| Compound | Space group | Case | Functional | Remark | Fault energy per unit area [mJ/m²] |
|---|---|---|---|---|---|
| cubic scandium nitride ScN | Fm-3m | coherent (111) twin boundary with cations at the boundary plane | r²SCAN | not checked against measurements | 957 |